Computed values

Nb4C3N (#221); PET-OMat-S (machine-learned potential); ΔH_f: -0.63 eV/atom
Ge5C3 (#156); LDA; ΔH_f: 1.12 eV/atom
AuAsP2O7 (C2); PBEsol; ΔH_f: -1.46 eV/atom
Al3Cu2 (P-3m1); PBE; ΔH_f: -0.17 eV/atom
CrB-type CuZr; PBE; ΔH_f: -0.15 eV/atom
Bi3AsS3 (#160); rSCAN (remark: doubtful: it includes the strain energy of another functional's geometry); ΔH_f: -0.14 eV/atom
Sn2ZnO3 (#35); r2SCAN+D3(BJ); ΔH_f: -1.33 eV/atom
Sc2InGaN4 (#10); PBEsol; ΔH_f: -0.99 eV/atom
In3ScO6 (#148), R-3 ordering, 12% unlike pairs; SCAN (remark: doubtful: it includes the strain energy of another functional's geometry); ΔH_f: -2.36 eV/atom
Sr2ZrMoO6 (#123); PBEsol; ΔH_f: -2.89 eV/atom
CuInIr4O8 (#216); PBE; ΔH_f: -0.54 eV/atom
Cd2HgZnTe4 (P3m1), P3m1 order with 10% unlike pairs; SevenNet-l3i5 (machine-learned potential); ΔH_f: -0.38 eV/atom